DFT results

When YIrAl5 (space group P4/mmm) is calculated with r²SCAN, the bulk modulus is 107 GPa.
We ran r²SCAN+rVV10 on triclinic C18H24K2O8S2 (space group P-1, no. 2) and found that its stiffness matrix element C44 is 17.0 GPa, its stiffness matrix element C55 is 6.0 GPa, its stiffness matrix element C66 is 5.2 GPa, its stiffness matrix element C14 is 0.4 GPa, its stiffness matrix element C15 is -0.7 GPa and its stiffness matrix element C16 is 2.6 GPa.
When TaPd6Ag (space group P4/mmm) is calculated with r²SCAN, the shear modulus μ is 64.0 GPa, the Young's modulus is 172 GPa, the Poisson's ratio σ is 0.34, the ρ is 12.5 g/cc, the bulk modulus (K) is 181 GPa and the universal anisotropy factor A_U is 1.3.
We ran r²SCAN on tetragonal VNiIrGa (space group I-4m2, no. 119) and found that its average QTAIM charge of V is 1.20 e, its average QTAIM charge of Ni is -0.20 e, its average QTAIM charge of Ir is -1.38 e and its average QTAIM charge of Ga is 0.38 e.